{"formula": "SrNiSnGe2", "sg": "I4mm", "xc": "BLYP", "DOS near EF (about ±0.2 eV) [states/eV per atom]": 0.463}
{"formula": "Zr₄CB₃", "sg": "#10", "xc": "LDA", "DOS near EF (about ±0.2 eV) [states/eV per atom]": 0.434}
{"formula": "YHfIr₂Al", "sg": "#119", "case": "at the lattice parameters of YTiIr₂Al", "xc": "GGA-PBEsol", "DOS near EF (about ±0.2 eV) [states/eV per atom]": 0.657}
{"formula": "RuPt", "sg": "Pm-3m", "case": "on the lattice of RuAl", "xc": "GW (G₀W₀@PBEsol)", "DOS near EF (about ±0.2 eV) [states/eV per atom]": 1.220, "Fermi-surface average of vF [10⁵ m/s]": 4.336}
{"formula": "La₂CoNiO₆", "sg": "#148", "case": "applied [11-20]–[1-100] shear of +3.6%", "xc": "GGA-PBEsol", "DOS near EF (about ±0.2 eV) [states/eV per atom]": 0.636, "spin polarisation near the Fermi level [%]": -55.09, "max. atomic spin moment ms [μB]": 0.919}
{"formula": "D022 TaPd3", "sg": "I4/mmm", "case": "+3.6% uniaxial strain along [100], other dimensions held", "xc": "r²SCAN+SOC", "DOS near EF (about ±0.2 eV) [states/eV per atom]": 0.360, "Fermi-surface average of vF [10⁵ m/s]": 5.282, "energy relative to the unstrained structure [meV/atom]": 17.61, "applied uniaxial stress (σ > 0 for tension) [GPa]": 9.901}
{"formula": "TaMn₄Os", "sg": "#216", "xc": "WC", "DOS near EF (about ±0.2 eV) [states/eV per atom]": 0.951}
{"formula": "IrPt2Pd", "sg": "P4/mmm", "xc": "LDA", "DOS near EF (about ±0.2 eV) [states/eV per atom]": 1.692, "Fermi-surface average of vF [10⁵ m/s]": 3.034}